DFT results

Task: estimate the r2SCAN+rVV10 result for oxygen adatom on a single layer of GaSe in vacuum, with no substrate (remark: the same atoms are lower as another defect; not checked against measurements).
Answer: formation energy of the neutral defect relative to gas-phase O2 -0.15 eV

Task: estimate the ωB97M-V without VV10//ωB97X-D3(BJ) result for gaseous HfFCl (name: chlorofluorohafnium) (remark: not checked against measurements).
Answer: mean static electronic polarisability 11.3 Å3